Calculated properties

* HfO2 (hafnium oxide) (Pca21), Si_O (3-fold site), 1 out of 16: PBEsol (remark: doubtful) theoretical max. energy gap near EF 1.758 eV; vs measured: undoped HfO2 (monoclinic, P21/c): band gap = 5.8 eV
* La3NiIn5 intermetallic (P31m), Ni_In^{×} (9-fold site), calculated in a cell of 27 atoms: PBEsol density of states N(E) averaged over approximately EF ± 0.4 eV 0.641 states/eV per atom